DFT results

compound; symmetry; case; method; ρ(300 K) [μΩ·cm]
lanthanum copper silicide La₂CuSi₃; P6̄m2, no. 187; on the lattice of La2AgSi3; DFT (PBEsol); 46.3